DFT results

Within DFT (r2SCAN), Ga6NSbP2As2 (Pm) is found to have a formation energy of -0.29 eV per atom.

Within hybrid DFT (HSE06), Bi₂Si₃O₉ (P6₃/m) (remark: doubtful: it includes the strain energy of another functional's geometry) is found to have a formation energy of -2.37 eV per atom.

In₂CaSr₂As₄ (C2/m) was studied in DFT (PBEsol), where its formation energy equals -0.80 eV per atom.

SnAg₂Ca (Pmmn) was studied in PET-OMat-S (machine-learned potential) (remark: doubtful: it relaxed to a cell whose proportions differ from the given one's by over 8%), where its formation energy equals -0.35 eV per atom.

Within DFT (r2SCAN), AgAu₂Y₃CdMg₂ (Amm2) is found to have a formation energy of -0.63 eV per atom.

Within DFT (PBEsol), Ni₂Pt₅Fe₃ (P2/m) is found to have a formation energy of -0.19 eV per atom.

Within PET-OMAD-S (machine-learned potential), BaAu3Si (R3m) is found to have a formation energy of -0.54 eV per atom.

CuLuO₃ (Pnma) was studied in hybrid DFT (HSE06), where its formation energy equals -2.01 eV per atom.

CuNbSe₂ (P6₃mc) was studied in DFT (r2SCAN), where its formation energy equals -0.70 eV per atom.

Within r2SCAN+SOC, Hf4Cu4Ge2Si2Bi3Sb (Fmm2) (remark: doubtful: it includes the strain energy of another functional's geometry) is found to have a formation energy of -0.15 eV per atom.

Within hybrid DFT (HSE06), MgZrRh (Pnma) (remark: doubtful: it includes the strain energy of another functional's geometry) is found to have a formation energy of -0.67 eV per atom.

Within DFT (r2SCAN), PtK₂TeSe (C2/m) is found to have a formation energy of -1.00 eV per atom.

Within DFT (r2SCAN), Ni₃Co₂RuTa₂ (Amm2) is found to have a formation energy of -0.25 eV per atom.

Within MACE-MPA-0 (machine-learned potential), Ni₃Rb₂S₄ (Fmmm) is found to have a formation energy of -0.73 eV per atom.

IrSnS4 (P2/m) was studied in DFT-LDA (remark: doubtful: it includes the strain energy of another functional's geometry), where its formation energy equals -0.53 eV per atom.

Al₈GaScN₁₀ (Cm) was studied in PET-MAD-S 1.6 (machine-learned potential), where its formation energy equals -1.53 eV per atom.

Within hybrid DFT (HSE06), Al₇GaSb₂As₆ (Pmm2) is found to have a formation energy of -0.50 eV per atom.

Within DFT (PBEsol), Pd7Ag6 (R-3m) is found to have a formation energy of 0.05 eV per atom.

Cu₄Pd₅W (P4/mmm) was studied in PET-MAD-S 1.6 (machine-learned potential), where its formation energy equals -0.08 eV per atom.

Within SCAN+rVV10, SnZn₂O₄ (Cmmm) (remark: doubtful: it includes the strain energy of another functional's geometry) is found to have a formation energy of -1.74 eV per atom.

Rh₂KP₂ (I4/mmm) was studied in DFT (PBEsol), where its formation energy equals -0.76 eV per atom.

Within MS2, Al₅Ni₃Co₂ (C2/m) (remark: doubtful: it includes the strain energy of another functional's geometry) is found to have a formation energy of -0.62 eV per atom.

Within hybrid DFT (HSE06), Sn₂GaZr₅ (I4/mcm) (remark: doubtful: it includes the strain energy of another functional's geometry) is found to have a formation energy of -0.66 eV per atom.

Within SCAN+rVV10, Cr₂W₃MoNb₂N₄ (I4mm) (remark: doubtful: it includes the strain energy of another functional's geometry) is found to have a formation energy of -0.63 eV per atom.